First-principles data

SrZnB2O5 in C2
functional: DFT (PBEsol)
mean atomic volume: 11.7 A^3/atom

MgZnO$_{2}$ in P$\bar{3}$m1, #164, under 20 GPa
functional: DFT (PBEsol)
remark: without LO-TO splitting
top zone-centre optical mode: 719 cm^-1

W$_{3}$VGeSi$_{7}$ in P4mm, #99
functional: r2SCAN meta-GGA
ΔE$_{f}$: -0.28 eV/atom

Sr4PbS5 in I4/mmm
functional: r2SCAN meta-GGA
remark: without LO-TO splitting
top zone-centre optical mode: 257 cm^-1